Calculated properties

At the TPSS level, ordered GaSb0.25As0.75 (P-43m) (remark: doubtful: it includes the strain energy of another functional's geometry) shows a mixing energy relative to GaAs and GaSb in the F-43m structure of 24.01 meV/atom.